Calculated properties

At the HSE06 level, monoclinic Li3Fe2O6 (space group C2/m) shows a calculated band gap of 0.7 eV.
At the HSE06 level, tetragonal LiCe2CuO2Se2 (space group P-4m2) shows a calculated band gap of 3.0 eV.
At the r2SCAN+rVV10 level, monoclinic Ba3Sc2Sb4 (space group C2/m) shows a calculated band gap of 0.1 eV.
At the HSE06 level, Ba4Bi3NiO12 (space group Im-3m) shows a calculated band gap of 0.0 eV.
At the HSE06 level, triclinic C14H11Br2Cu2N5 (space group P-1) shows a calculated band gap of 1.6 eV.
At the r2SCAN+rVV10 level, triclinic C10H13N3O6 (space group P1) shows a calculated band gap of 2.8 eV.
According to HSE06, Na2CoO3 (space group C2/m) has a calculated band gap of 2.7 eV.
At the r2SCAN+U level, Sr2MnTiO6 (space group Pm-3m) shows a calculated band gap of 0.9 eV.
According to HSE06, C3H8AgN5O2 (space group P21) has a calculated band gap of 3.5 eV.
At the HSE06 level, trigonal Y3PTe2 (space group P-3m1) shows a calculated band gap of 0.0 eV.
At the r2SCAN level, orthorhombic Ca3Ag8Zn3 (space group Immm) shows a calculated band gap of 0.0 eV.
In experiments on Cu0.8Ni0.2 (alloy), the band gap is 0 eV (metallic, no gap). At the r2SCAN level, NiCu4 (space group R-3m) shows a calculated band gap of 0.0 eV.
According to r2SCAN, cubic HfIrPdZn (space group F-43m) has a calculated band gap of 0.0 eV.
At the HSE06 level, Tl3La2AcS6 (space group C2/m) shows a calculated band gap of 2.7 eV.
According to HSE06, Bi2Sb2Te3Se3 (space group R3m) has a calculated band gap of 0.5 eV.
At the GW (G0W0 from r2SCAN) level, orthorhombic Y3GeO7 (space group C222_1) shows a calculated band gap of 1.7 eV.